According to DD-PBE0 on HSE06 geometries, B on Al's site next to Hf on Al's site in wurtzite AlN (space group P63mc) (charge 0, spin 1/2, about C1 symmetry, nucleus: Al with 4 N at 1.87 to 1.89 Å, 3.06 Å from the atom with the most spin) (remark: the isotropic part lacks core polarization) has an isotropic ²⁷Al hyperfine coupling a of 35.7 MHz and an axial ²⁷Al hyperfine coupling b (A∥ = a + 2b) of -0.33 MHz.